Calculated properties

Compound & Functional & Remark & Result \\
\hline
In0.1875Ga0.8125As0.25Sb0.75/In0.5Al0.125Ga0.375As0.6875Sb0.3125 interface on In0.5Ga0.5As(001) & HSE06+SOC & - & VBM of In0.1875Ga0.8125As0.25Sb0.75 relative to In0.5Al0.125Ga0.375As0.6875Sb0.3125 0.358 eV; calculated Eg(In0.1875Ga0.8125As0.25Sb0.75) 0.460 eV \\
In0.5Al0.0625Ga0.4375As/In0.3125Al0.6875As0.875P0.125 interface on InP(001) & HSE06+SOC & - & VBM of In0.5Al0.0625Ga0.4375As relative to In0.3125Al0.6875As0.875P0.125 0.271 eV; calculated Eg(In0.5Al0.0625Ga0.4375As) 0.742 eV \\
β-(Al0.125Ga0.875)2O3/β-(Al0.75Ga0.25)2O3 interface on β-Al1.25Ga0.75O3(−201) & a dielectric-dependent hybrid+SOC & this method failed a lab check: barrier for holes & VBM of β-(Al0.125Ga0.875)2O3 relative to β-(Al0.75Ga0.25)2O3 0.381 eV \\
AlN/InAlN (In content 12.5%) interface on GaN(0001) & HSE06+SOC & this method failed a lab check: barrier for holes & VBM of AlN relative to In0.125Al0.875N 0.00743 eV \\